DFT results

- Cu2SnS2Cl2 (R-3m): r2SCAN magnetization M 0.00 μ_B/atom
- ordered InAs0.5P0.5 (Cmmm): r²SCAN+rVV10 average volume per atom 28.2 A^3/atom
- ordered Zr0.75Ti0.25O2 (P21/c): HSE06 calculated smallest valence-to-conduction band separation at the same k-point 4.26 eV
- RuAsSe (P21/c): Meep, on r²SCAN+rVV10 with the gap of HSE06 wire-grid polarizer extinction ratio at 365 nm 47.6 dB, optical transmission through the wire-grid polarizer (WGP) at 365 nm 48 %
- KInSb3P (Pnma), temperature: 300, bands: hse06, carriers: electrons, doping: 19: strained cells' levels (r²SCAN, without spin-orbit coupling) electron DP constant 3.2 eV
- Sm2NiTiO6 (P21/c): r²SCAN+U average volume per atom 11.7 A^3/atom
- Ti3V2O9 (C2/c): r²SCAN+U average volume per atom 10.4 A^3/atom
- ordered Hg0.75Zn0.25S (Pmn21): perturbation theory (r²SCAN) ε∞ (AMSET input) 8.2